| formula | space group | case | method | remark | binding energy to the dislocation in charge state +1 (positive = attractive) [eV] |
|---|---|---|---|---|---|
| SiC | F$\bar{4}$3m | Na_i at the 90° C-core Shockley partial, Burgers vector 1/6⟨112⟩, line along ⟨110⟩, glide plane (111), core structure: glide set, with the double-period reconstruction, one defect per 12.3 Å of line | r2SCAN | this method missed its lab check in Si | 3.35 |